formula	space group	case	method	remark	³¹P HFC Axx (principal value of smallest magnitude) [MHz]	intermediate-magnitude principal value of the ³¹P hyperfine tensor [MHz]	³¹P A-tensor principal component of greatest magnitude [MHz]
wurtzite gallium nitride	No. 186	B–P defect pair (B_Ga–P_N), charge +1, spin 1/2, about Cs symmetry, nucleus: P with 1 B at 2.15 Å and 3 Ga at 2.25 to 2.26 Å, part of the defect and with the most spin	HSE	this charge is never the stable one; the isotropic part lacks core polarization	32.1	32.2	503